First-principles data

Compound, Symmetry, System, Method, Remark, Result
3R-GaSe, -, "2D slab, 3 layers", PBE+D3(BJ), -, mean distance to the nearest neighbour 2.461 Å; height between the outermost atoms 20.68 Å; mean spacing of the layers 7.937 Å
ScBi₂AlO₆, "R3, No. 146", "substitutional cadmium impurity at the bismuth site (site 1 of 2), 25% Cd", PBEsol, -, computed gap between filled and empty levels 0.000 eV
ZrTiInN, P-6m2, "neutral In vacancy (next to 6 In and 6 Ti), 32-atom cell, from the pure elements", SevenNet-l3i5 (machine-learned potential), -, defect formation energy 1.87 eV
GaAl2N3, Cm, "neutral Cu interstitial, 24-atom cell", PBEsol, -, largest shift of a host atom 0.147 Å
Cd2SSe, P3m1, "neutral Se-on-S antisite, 36-atom cell, from the pure elements", revPBE+D3, doubtful: it includes the strain energy of another functional's geometry, defect formation energy 0.48 eV
Ti₂CN, "R-3m, No. 166", "neutral titanium monovacancy, 28-atom cell, from the pure elements", PET-OMAD-S (machine-learned potential), -, defect formation energy 6.28 eV
NbSSe, "R3m, No. 160", "2D slab, 3 layers", PBE, -, density of states within about 0.2 eV of the Fermi level 0.889 states/eV per atom
HfZr₅N₆, "P-6m2, No. 187", -, vdW-DF-cx, -, density of states within about 0.4 eV of the Fermi level 0.276 states/eV per atom
K₄IrO₄, "I4/m, No. 87", -, HSE06, doubtful, computed widest gap near the Fermi level 2.288 eV
CoPtNi, "P3m1, No. 156", "(11-20)-oriented surface, 6.6 Å film", r2SCAN, -, net moment 1.09 μB per atom
ZnP₂O₆, "C2/c, No. 15", "(001)-oriented surface, 9.5 Å film", HSE06@PBE, -, ionization potential 8.68 eV
ZrCuSi2, P4/nmm, "(100) surface, 3.7 Å film", r2SCAN, -, work function 4.63 eV
ordered GeTe₀.₇₅Se₀.₂₅, -, 2D slab, PBE, -, energy of mixing from GeSe and GeTe as such sheets 5.923 meV/atom
BAs, "P3m1, No. 156", "2D slab, 3 layers", LDA, -, mean electron mass 0.29 electron masses
B₃P₂As, "I-4m2, No. 119", -, GW (G0W0@PBE), -, computed band gap 1.74 eV
HgAg3, Pm-3m, "(111) surface, 7.1 Å film", PBE, doubtful: it includes the strain energy of another functional's geometry, surface energy 0.41 J/m²